ThRuSi₃ (I4mm, #107) | DFT (r2SCAN) | Fermi velocity vF (rms) 0.54 ×10⁶ m/s | ω_log 21 meV | λ-weighted rms phonon frequency √⟨ω²⟩ 26 meV | λ⟨ω²⟩ 260 meV² | energy below which phonons contribute 50% of the EPC constant λ 19 meV | maximum phonon energy 53 meV
SrLaMnTaO₆ (Pc, #7) | r2SCAN+U | Sr-projected mean phonon frequency 137 1/cm | La-projected mean phonon frequency 126 1/cm | Mn-projected mean phonon frequency 197 1/cm | Ta-projected mean phonon frequency 179 1/cm | O-projected mean phonon frequency 394 1/cm
schiavinatoite (NbBO₄), at 600 K | DFT (r2SCAN) | force from third-order IFCs as % of that from second-order IFCs at classical thermal displacements 14 | Γ_4ph as a percentage of Γ_total for heat-carrying phonons 5 | percentage contribution of tunneling to thermal conductivity 5
tellurium dioxide (TeO₂) (C2/c, #15) | r2SCAN and r2SCAN+rVV10 | frequency of the highest polar LO mode 722 1/cm
NiFeO₃ (R3, #146), at 300 K | r2SCAN+U | lattice thermal conductivity along the a axis 12 W/(m·K) | b-direction phonon thermal conductivity kph 12 W/(m·K) | κL along c 11 W/(m·K)
NaTlS₂ (R-3m, #166) | DFT (r2SCAN) | heat capacity per unit mass at constant volume and 298 K 0.325 J g⁻¹ K⁻¹
hafnium oxide (HfO₂) (P4₂/nmc, #137), at 300 K | DFT (r2SCAN) | lattice thermal conductivity along the a axis 4.1 W/(m·K) | b-direction phonon thermal conductivity kph 4.1 W/(m·K) | κL along c 3.4 W/(m·K) [expt.: HfO2 (monoclinic, P21/c): thermal conductivity 1.14 W/(m K); HfO2 (phase not stated): thermal conductivity 1.67 W/(m K) (311 K)]
EuZnSbF (P4/nmm, #129), at 300 K | DFT (r2SCAN) | phonon thermal conductivity 2.5 W/(m·K) | kL (no isotope scattering) 2.5 W/(m·K) | phonon thermal conductivity for a grain size of 100 nm 1.9 W/(m·K) | lattice component of thermal diffusivity 1.3 mm²/s | constant-volume heat capacity 1.87 MJ/(m³ K) | heat-capacity-weighted phonon–phonon linewidth in per cent of frequency 2.9
chromium sulfide bromide (CrSBr) (Pmmn, #59), at 600 K | r2SCAN+rVV10 | phonon thermal conductivity 4.7 W/(m·K) | kL (no isotope scattering) 4.7 W/(m·K) | phonon thermal conductivity for a grain size of 100 nm 3.7 W/(m·K) | lattice component of thermal diffusivity 2.6 mm²/s | constant-volume heat capacity 1.82 MJ/(m³ K) | heat-capacity-weighted phonon–phonon linewidth in per cent of frequency 1.8
alpha-silver antimony sulfide (C2/c, #15) | DFT (r2SCAN) | average second-order on-site IFC of Ag atoms 57 N/m | average second-order on-site IFC of Sb atoms 138 N/m | average second-order on-site IFC of S atoms 109 N/m
Si₂Te₃S (Cm, #8) | r2SCAN+rVV10 and r2SCAN | electron polaron coupling constant α 0.331 | electron polaron binding energy Ep 15 meV | polaron effective mass m*p (electron) 0.55 m_e | hole Fröhlich coupling constant 0.503 | binding energy E_pol of a hole polaron 23 meV | polaron-renormalized hole effective mass 1.4 m_e
HgSnS (P2₁/m, #11) | r2SCAN+rVV10 | Sn–S nearest-neighbor distance 2.62 Å | nearest-neighbour spacing d(Hg–Hg) 3.05 Å
pyrite-type MgSe₂ (Pa-3, #205), electron carriers | r2SCAN + spin-orbit coupling | Seebeck coefficient α for a doping density of 1e+18/cm³ at 600 K -728 μV/K | Seebeck coefficient α for a doping density of 1e+19/cm³ at 600 K -529 μV/K | Seebeck coefficient α for a doping density of 1e+20/cm³ at 600 K -332 μV/K | Seebeck coefficient α for a doping density of 1e+21/cm³ at 600 K -146 μV/K
Sn2SeS3 (Cm), at 300 K | r2SCAN+rVV10 | force from third-order IFCs as % of that from second-order IFCs at classical thermal displacements 16 | Γ_4ph as a percentage of Γ_total for heat-carrying phonons 4 | percentage contribution of tunneling to thermal conductivity 1
LiVO2(TeO3) (P212121) | DFT (r2SCAN) | Li-projected mean phonon frequency 330 1/cm | V-projected mean phonon frequency 388 1/cm | Te-projected mean phonon frequency 181 1/cm | O-projected mean phonon frequency 430 1/cm
HfNb(PO₄)₃ (R3c, #161) | DFT (r2SCAN) | frequency of the most intense Raman mode 1093 1/cm | area percentage of the strongest Raman peak 8 | scattering efficiency of the strongest Raman line 43 ×10⁻⁹ per cm per sr | Raman scattering efficiency integrated over the whole spectrum 510 ×10⁻⁹ per cm per sr | Tr(ε∞)/3 3.09
α-zirconium oxide phosphate (C2/m, #12), at 300 K | DFT (r2SCAN) | median group velocity of heat-carrying phonons along the direction of highest thermal conductivity 2.9 km/s | median relaxation time of heat-carrying phonons along the highest-κ direction 3.0 ps
PdSi₃P₂ (P1, #1) | r2SCAN + spin-orbit coupling (remark: The undoped crystal's own electrons and holes change the coefficient by 10 μV/K or more up to 10¹⁸ per cm³ at 300 K, up to 10¹⁹ at 600 K and up to 10²⁰ at 900 K, and the second set's often at heavier doping and lower temperature too. Those values, of which some even have their sign reversed, hang on the gap, and on giving electrons and holes the same relaxation time. r2SCAN usually makes a gap too narrow. HSE06 gives these bands a gap of 0.35 eV) | lowest principal conductivity over scattering time at room temperature without doping 0.054 ×10¹⁸ per Ω m s | lowest principal conductivity over scattering time at 600 K without doping 0.45 ×10¹⁸ per Ω m s | lowest principal conductivity over scattering time at 900 K without doping 1.4 ×10¹⁸ per Ω m s
HfCuGe₂ (P4/nmm, #129) | DFT (r2SCAN) | Fermi velocity vF (rms) 0.63 ×10⁶ m/s | ω_log 17 meV | λ-weighted rms phonon frequency √⟨ω²⟩ 19 meV | λ⟨ω²⟩ 160 meV² | energy below which phonons contribute 50% of the EPC constant λ 17 meV | maximum phonon energy 31 meV
Y₂MnSnO₆ (R3, #146) | r2SCAN+U and HSE06 (remark: signs depend on the cell's orientation) | piezoelectric stress coefficient e11 -0.04 C m⁻² | piezoelectric stress coefficient e14 0.12 C m⁻² | piezoelectric stress coefficient e15 0.26 C m⁻² | piezoelectric stress coefficient e22 0.01 C m⁻² | piezoelectric stress coefficient e31 0.69 C m⁻² | piezoelectric stress coefficient e33 1.57 C m⁻²
MgZn₃Se₄ (I-42m, #121), electron carriers | HSE06 + spin-orbit coupling | largest ratio of power factor to scattering time at room temperature 1.6 ×10¹⁰ W/(m K² s) | largest ratio of power factor to scattering time at 600 K 4.4 ×10¹⁰ W/(m K² s) | largest ratio of power factor to scattering time at 900 K 7.8 ×10¹⁰ W/(m K² s)
Sc₃SiS₂ (Immm, #71) | DFT (r2SCAN) | a-axis plasma energy 4.0 eV | ωp (E ∥ b) 4.5 eV | plasma energy along the c axis 4.0 eV
Ba5Ho8Mn4O21 (I4/m) | r2SCAN+U | F_vib(50 K) 50 meV per atom | F_vib(100 K) 47 meV per atom | F_vib(200 K) 34 meV per atom | F_vib(298 K) 13 meV per atom | F_vib(600 K) -94 meV per atom | F_vib(1000 K) -292 meV per atom
CuCrSnS₄ (Imma, #74) | DFT (r2SCAN) | max. phonon frequency 380 1/cm | average phonon frequency 224 1/cm | Debye temperature from the mean phonon frequency 430 K | largest phonon band gap 0 1/cm | energy of zero-point lattice vibrations 41.7 meV per atom | heat capacity per unit mass at constant volume and 298 K 0.432 J g⁻¹ K⁻¹
CaPtAs (I4₁md, #109) | DFT (r2SCAN) | volume 21.4 Å^3/atom
Sr3As2 (Pnma) | hybrid DFT (HSE06) | high-frequency dielectric constant ε∞ 7.44 | refractive index n 2.73 | double refraction 0.043 | normal-incidence reflectivity from ε∞ 0.215 | electronic contribution to the polarizability 25.8 Å³ per formula unit
Ag₂MgScF₇ (Imm2, #44) | DFT (r2SCAN) | refractive index na (E ∥ a) 1.587 | nb 1.575 | refractive index for light polarized along the c axis 1.570
Ag₂BeGeSe₄ (I-4, #82) | r2SCAN + spin-orbit coupling (remark: The undoped crystal's own electrons and holes change the coefficient by 10 μV/K or more up to 10¹⁸ per cm³ at 900 K, and the second set's often at heavier doping and lower temperature too. Those values hang on the gap, and on giving electrons and holes the same relaxation time. r2SCAN usually makes a gap too narrow. HSE06 gives these bands a gap of 1.63 eV) | undoped electrical conductivity over relaxation time at 600 K 0.00011 ×10¹⁸ per Ω m s | undoped electrical conductivity over relaxation time at 900 K 0.0080 ×10¹⁸ per Ω m s
KNdSiS₄ (P2₁, #4) | r2SCAN+rVV10 and r2SCAN (remark: signs depend on the cell's orientation) | d14 coefficient -1.6 pC/N | d16 coefficient -3.4 pC/N | d21 coefficient 0.4 pC/N | d22 coefficient 11.2 pC/N | d23 coefficient -4.1 pC/N | d25 coefficient -1.5 pC/N
Y₂PtN₂ (I4/mmm, #139) | DFT (r2SCAN) | DOS at the Fermi level (SOC included) 0.07 per eV per atom | binding energy per atom relative to free atoms (SOC included) 6.19 eV/atom
BaLa₂PtO₅ (P4/mbm, #127) | DFT (r2SCAN) | static relative permittivity 29.6
BaLaTe₄ (C2/m, #12) | r2SCAN+rVV10 | average second-order on-site IFC of Ba atoms 58 N/m | average second-order on-site IFC of La atoms 93 N/m | average second-order on-site IFC of Te atoms 64 N/m